When C2HfN2Nb3 [Pmmm] is calculated with PBEsol, the computed bandgap is 0.00 eV.
When Ca4MgTe5 [Immm] (biaxially strained by +1% in the (001) plane) is calculated with PBEsol, the mean atomic volume is 30.5 Å³ per atom.
We ran HSE06+BSE on BeSe (beryllium selenide) [P-3m1] and found that its electron–hole binding energy of the lowest direct excitonic state is 0.602 eV, its lowest bright exciton energy is 4.840 eV and its real part of the complex refractive index at 589 nm with excitonic effects is 2.465.
We ran r2SCAN on Cu2HgSSeSiTe2 [Cm] ([001], [010] shear strain component = +1.2%) and found that its frequency of the lowest Γ-point optical mode (negative values denote imaginary frequencies) is 22.42 cm-1.
When Sr2CuAg [P4/mmm] is calculated with LDA, the D(E) averaged from about 0.2 eV below to about 0.2 eV above E_F is 0.715 states/eV per atom and the ⟨v_F⟩ is 5.017 10⁵ m/s.
When GeMn5 [P-3m1] is calculated with LDA, the net magnetic moment μ is 0.25 Bohr magnetons per atom.
We ran r2SCAN+D3(BJ)-ATM on Al2Se5 [I4/m] (biaxially strained by -1% in the (001) plane) and found that its mean atomic volume is 24.0 Å³ per atom.
When Ba2HfRh2Sb4Ti [C222] is calculated with HISS+SOC, the mean atomic volume is 26.4 Å³ per atom.
We ran r2SCAN+D3(BJ)+SOC on Hg3Se4Zn [I-42m] and found that its mean atomic volume is 27.0 Å³ per atom.
We ran PBEsol on InN7Sc5Y [R3m] and found that its frequency of the lowest Γ-point optical mode (negative values denote imaginary frequencies) is 76.31 cm-1, its directionally averaged lattice thermal conductivity κ_L at 300 K is 11.68 W/mK, its lattice contribution to the thermal conductivity normal to the c axis at 300 K is 13.11 W/mK, its lattice thermal conductivity parallel to c (300 K) is 8.813 W/mK and its mean κ_lat of the monoisotopic crystal at T = 300 K is 11.68 W/mK.
When Pd2VZn [P4/mmm] (same cell size and shape as VNi2Zn) is calculated with r2SCAN (remark: without LO-TO splitting), the highest phonon wavenumber at q = 0 (without LO–TO splitting) is 370 cm-1.
When HfZrSi2O8 [I-4] (+1.2% biaxial strain in the (001) plane) is calculated with PBEsol, the elastic strain energy is 4.283 meV atom⁻¹ and the average in-plane normal stress (+ tensile, − compressive) is 5.801 GPa.
When VW [P21/m] is calculated with LDA, the D(E) averaged from about 0.2 eV below to about 0.2 eV above E_F is 0.825 states/eV per atom, the ⟨v_F⟩ is 4.634 10⁵ m/s and the total-energy difference E − E_Cmmm is -3.67 meV atom⁻¹.
We ran MACE-MPA-0 (machine-learned potential) on As2Ni2Sr [I4/mmm] (remark: without LO-TO splitting) and found that its highest phonon wavenumber at q = 0 (without LO–TO splitting) is 193 cm-1.
We ran HSE06 on MoAg [P21/m] and found that its D(E) averaged from about 0.2 eV below to about 0.2 eV above E_F is 0.372 states/eV per atom.
When HfRhZr2 [P4/mmm] is calculated with HISS, the frequency of the lowest Γ-point optical mode (negative values denote imaginary frequencies) is 104.0 cm-1.
When CoNi2 [I4/mmm] (biaxially strained by +0.5% in the (001) plane) is calculated with r2SCAN, the D(E) averaged from about 0.2 eV below to about 0.2 eV above E_F is 0.831 states/eV per atom, the ⟨v_F⟩ is 3.883 10⁵ m/s, the spin polarisation of the electronic states near the Fermi level is -63.27 %, the maximum site-projected spin moment is 1.977 Bohr magnetons, the elastic strain energy is 0.577 meV atom⁻¹ and the average in-plane normal stress (+ tensile, − compressive) is 1.606 GPa.
When MnTiF6 (manganese(II) hexafluorotitanate) [Fm-3m] (uniaxial strain ε = +2% along [111]) is calculated with r2SCAN, the mean atomic volume is 15.6 Å³ per atom.
When ScNi4Pb [Cmmm] is calculated with LDA, the mean atomic volume is 14.2 Å³ per atom.
When Ga3InP3Sb [Pm] ([010], [100] shear strain component = +6.75%) is calculated with BEEF-vdW, the elastic strain energy is 12.34 meV atom⁻¹ and the shearing stress (τ) is 2.373 GPa.
We ran r2SCAN on BiMn2O6Y [R3] and found that its volumetric mass density is 7.091 g/cm^3, its mean distance to the closest neighbouring atom is 2.041 angstrom, its cell length a is 5.493 angstrom, its unit cell dimension c is 13.54 angstrom and its mean Mn-site bond distance (CN = 6) is 2.007 angstrom.
We ran r2SCAN on ZrMoN [P4/nmm] and found that its volumetric mass density is 8.273 g/cm^3, its mean distance to the closest neighbouring atom is 2.223 angstrom, its cell length a is 3.216 angstrom, its unit cell dimension c is 7.808 angstrom and its mean Zr-site bond distance (CN = 5) is 2.279 angstrom.
When PNO [I212121] (+1.6% uniaxial strain along [100], other dimensions held) is calculated with r2SCAN+D4, the computed bandgap is 5.84 eV.
We ran vdW-DF3-opt1 on AuLaSnZn2 [I4mm] (remark: doubtful: it includes the strain energy of another functional's geometry) and found that its formation energy is -0.54 eV/atom.